Simulation summary

| Crystal | Symmetry | Theory | Bulk modulus K [GPa] |
|---|---|---|---|
| YMg4Pt5 | #123 | r2SCAN meta-GGA | 127 |
| Hf2Cu2In | P4/mbm | r2SCAN meta-GGA | 134 |
| La5S7 | #12 | r2SCAN+rVV10 | 72 |
| Co3Ga2Al | P4/mmm | r2SCAN meta-GGA | 186 |